DFT results

Compound  Space group  Case  Method  Remark  Result
YNb  P-6m2  -  PET-OMAD-S (machine-learned potential)  -  elastic modulus C44 20.00 GPa; VRH Poisson's ratio 0.424; vL (polycrystal) 3.895 km s⁻¹; S-wave velocity of the polycrystalline material 1.417 km s⁻¹; Debye temperature from elastic wave velocities 169.6 K
Hf2SnSiO8  Immm  -  PBEsol  doubtful: it includes the strain energy of another functional's geometry  relative energy E_rel (reference: Cmm2 ordering) -7.015 meV/atom
In2BAlN4  I-4  -  HSE06  -  calculated electronic band gap 2.5 eV
BiAsSe2Te  -  two-dimensional (2D) nanosheet, on the lattice of BiSbSe2Te  PBEsol  -  valence band maximum below the vacuum level 5.8 eV
Li2CoNiO4  Imma  started as Imma (form 1)  PBE  -  net magnetization 0.1 μ_B/atom
Sc4AlN5  Immm  +3% biaxial strain in the (001) plane  PBEsol  -  strain energy Es 27.86 meV/atom; half-trace of the in-plane stress tensor (compression negative) 13.55 GPa
Pd2In  P6_3/mmc  -  PBE  -  volume 17 Å³ per atom
FePtNi  P3m1  -1.5% biaxial strain in the (0001) plane, other dimensions held  PBEsol  -  average DOS within approximately ±0.2 eV of the Fermi level 0.832 states/eV per atom; ⟨vF⟩ 4.190 10⁵ m/s; spin polarization P close to the Fermi level -57.03 %; highest spin magnetic moment among all atomic sites 2.793 μB
ScInN2  R-3m  -2.4% biaxial strain in the (0001) plane  PBEsol  without LO-TO splitting  top zone-centre optical mode 610 1/cm
B20 CoSi  -  at 2 GPa  r2SCAN  -  volume 10 Å³ per atom
MgCdTe2  P3m1  +1.5% biaxial strain in the (0001) plane, other dimensions held  HSE06@PBE  -  calculated electronic band gap 2.0 eV
GeSi2N4  P21/m  -0.8% biaxial strain in the (001) plane  LDA  -  calculated electronic band gap 3.6 eV
Sn2GeSi3N8  Pm  +3.6% biaxial strain in the (001) plane, other dimensions held  LDA  -  calculated electronic band gap 1.5 eV
Fe2Co2Ni  R3m  -4.5% biaxial strain in the (0001) plane, other dimensions held  PBE  -  calculated electronic band gap 0.0 eV
Pt8GeSi3  Pm  -  PBEsol  -  density 16.18 g/cm3; average nearest-neighbour interatomic distance 2.379 angstrom; a 6.484 angstrom; lattice constant b 3.630 angstrom; lattice parameter c 7.492 angstrom; β (conventional cell) 90.45 °
LiSbO2  Pmma  +3% biaxial strain in the (001) plane  LDA  doubtful: it relaxed to a cell whose proportions differ from the given one's by over 8%  strain energy Es 13.91 meV/atom; half-trace of the in-plane stress tensor (compression negative) 5.771 GPa